Calculated properties

1. Ba2Al3Sn in Pmm2, on the lattice of Ba2Ga3Sn: DFT (PBEsol) mean nearest-neighbour (NN) spacing 2.896 angstrom, average distance from the Al site to its 3 nearest neighbors 2.569 angstrom